DFT results

formula	symmetry	theory	remark	energy of mixing from CsSnBi and RbSnBi in the P63mc structure [meV/atom]
CsRbSn2Bi2	Cm, #8	vdW-DF	doubtful: it includes the strain energy of another functional's geometry	1.566